With PBE+D3(BJ), we obtain for a freestanding sheet of Mo₂WS₆ [Cm] (1 monolayer) an IP of 5.8 eV. With PBE0, we obtain for the (101̄0) facet of CdMg₂O₃ [P3̄m1] (10.8 Å thick) an IP of 4.5 eV. Calculations on the (100) facet of cassiterite (tin dioxide) (12.1 Å thick) with MS2 yield an IP of 8.3 eV. Measurements on SnO2 (P42/mnm) find an ionisation energy of 8.6 eV. Calculations on a sheet of PtS2 [P-3m1] (1 layer) with rev-vdW-DF2 yield an IP of 6.5 eV. Calculations on the (112̄0) facet of ordered CsBr₀.₅Cl₀.₅ [R3̄m] (7.5 Å thick) with HSE06@PBE yield an IP of 6.1 eV. Calculations on the (010) facet of ordered Ga₀.₅Al₀.₅N [Cm] (7.9 Å thick) with HSE06@PBE yield an IP of 6.6 eV. Calculations on the (111) surface of cubic BaF2 [Fm-3m] (18.0 Å film) with r2SCAN meta-GGA yield an IP of 7.6 eV. Calculations on the (110) facet of chalcopyrite silver indium sulfide [I4̄2d] (4.2 Å thick) with DFT (PBE) yield an IP of 6.1 eV. With r²SCAN+D4, we obtain for a freestanding sheet of rhombohedral bismuth telluride (2-layer slab) an IP of 5.3 eV. Measurements on Bi2Te3 (R-3m) find an ionisation energy of 5.3 eV (photoemission threshold). With PBE0@PBE, we obtain for the (100) facet of Zn₂MgSeTe₂ [Imm2] (4.3 Å thick) an IP of 6.5 eV. Calculations on the (11-20) surface of ZnHfO3 [R3c] (5.3 Å film) with DFT (PBE) yield an IP of 6.3 eV. With HSE03, we obtain for the (0001) surface of YbMg2Sb2 [P-3m1] (7.4 Å film) (remark: 4f levels left out) an IP of 4.2 eV.